Computed values

transition-state theory on optB88-vdW//r2SCAN+rVV10 (no better than guessing on published processes) predicts that the initial uptake of tricarbonyl(trimethylenemethane)ruthenium after the inhibitor butylphosphonic acid (100 Pa; a full layer wherever it stays) on a-WO3 (4.1 OH/nm², model of W native oxide) vs. a-SiO2 (4.1 OH/nm²) (precursor at 10 Pa) (remark: r2SCAN+rVV10 missed its lab check on sticking probabilities; first steps on ideal surfaces, not a film's selectivity; one patch of a glass that a learned potential made; the limits are for a further step that takes 1 s or no time; the reference surface relaxed to a lower form; the slab has a lower form; this approach missed its lab check on selectivity; uptake on SiO2 may be too high; uptake on oxidised W is rough) has a lower limit of log10 of the uptake rate on oxidised W over that on SiO2 (150 °C) of 10.8, a lower limit of log10 of the uptake rate on oxidised W over that on SiO2 (250 °C) of 6.4, a lower limit of log10 of the uptake rate on oxidised W over that on SiO2 (350 °C) of 3.4, a upper limit of log10 of the uptake rate on oxidised W over that on SiO2 (150 °C) of 13.7, a upper limit of log10 of the uptake rate on oxidised W over that on SiO2 (250 °C) of 11.2 and a upper limit of log10 of the uptake rate on oxidised W over that on SiO2 (350 °C) of 9.5.